First-principles data

According to r²SCAN+rVV10, Cs2U3Se8 [C2/m] has an energy above the convex hull of 63 meV per atom, an E_coh of 4.60 eV/atom, a ρ of 5.43 g/cc and a SOC-corrected formation energy of -1.448 eV/atom.
At the r²SCAN level, BaPd2Ga2 [I4/mmm] shows an average net Bader charge per Ba atom of 1.29 e, an average net Bader charge per Pd atom of -0.72 e and an average net Bader charge per Ga atom of 0.07 e.
According to r²SCAN+U, BiMnO3 [P21/c] has a formation enthalpy of -1.7 eV/atom.
At the r²SCAN level, skutterudite Ge3Ir2Se3 shows a formation enthalpy of -0.5 eV/atom.
According to r²SCAN+rVV10, C8H7Cl2NO [P21/c] has an energy above the convex hull of 263 meV per atom, an E_coh of 4.86 eV/atom and a ρ of 1.67 g/cc.
At the r²SCAN level, AgAu2Sn6 [C2/m] shows a DOS at the Fermi level (SOC included) of 0.30 per eV per atom.
According to r²SCAN, HfTiSnO6 [P42nm] has a n(Sn 5p) per atom summed over filled states of 0.8, a band center ε_5p − E_VBM of occupied Sn states of -4.30 eV, a n(O 2p) per atom summed over filled states of 5.0 and a band center ε_2p − E_VBM of occupied O states of -2.55 eV.
At the r²SCAN+rVV10 level, CaInP [P4/nmm] shows a 11 component of the elastic stiffness tensor in Voigt notation of 86.2 GPa, a 12 component of the elastic stiffness tensor in Voigt notation of 43.9 GPa, a 13 component of the elastic stiffness tensor in Voigt notation of 18.3 GPa, a 33 component of the elastic stiffness tensor in Voigt notation of 89.2 GPa, a 44 component of the elastic stiffness tensor in Voigt notation of 24.3 GPa and a 66 component of the elastic stiffness tensor in Voigt notation of 42.7 GPa.
According to r²SCAN, NiPt9In2 [P4/mmm] has an average net Bader charge per Ni atom of 0.62 e, an average net Bader charge per Pt atom of -0.32 e and an average net Bader charge per In atom of 1.15 e.
According to r²SCAN, ScZr2Ga2 [P4/mbm] has an ε″ (interband, 0.5 eV) of 44, an ε″ (interband, 0.75 eV) of 41, an ε″ (interband, 1 eV) of 42, an ε″ (interband, 1.25 eV) of 33, an ε″ (interband, 1.5 eV) of 23 and an ε″ (interband, 2 eV) of 13.
At the r²SCAN level, Ga2Al [P4/mmm] shows a Re ε_r at 633 nm wavelength of -37 and an imaginary part of the relative permittivity at 633 nm of 20.
According to r²SCAN, Rb2Li3AlO4 [Ibam] has an electron effective mass along c of 0.41 mₑ, a conduction-band effective mass along a of 0.48 mₑ and an electron effective mass along [010] of 0.48 mₑ.
At the r²SCAN level, V2Mo2Al3 [R-3m] shows a n(V 3d) per atom summed over filled states of 3.9, a centroid of the occupied V 3d PDOS (E_F = 0) of -1.51 eV, a n(Mo 4d) per atom summed over filled states of 5.5, a centroid of the occupied Mo 4d PDOS (E_F = 0) of -2.04 eV, a n(Al 3p) per atom summed over filled states of 2.3 and a centroid of the occupied Al 3p PDOS (E_F = 0) of -3.45 eV.
According to r²SCAN+rVV10, KIn5Se8 [C2/m] has a band center ε_4p − E_VBM of occupied Se states of -2.07 eV.
According to r²SCAN, FePd6Bi [Fm-3m] has a G of 57.0 GPa, an E-modulus of 153 GPa, a Poisson ratio (ν) of 0.34, a ρ of 11.9 g/cc, a B of 163 GPa and a universal anisotropy index A^U of 0.55.
According to r²SCAN+U, BaMo2(PO4)3 [R-3c] has a V_zz(Ba) of -23.3 ×10²¹ V/m², an EFG asymmetry parameter η at the Ba site of 0.07, a modulus of the barium nuclear quadrupole coupling e²Qq/h of 133 MHz, a highest NQR transition frequency for Ba of 66.7 MHz, a V_zz(Mo) of -6.22 ×10²¹ V/m² and an EFG asymmetry parameter η at the Mo site of 0.48.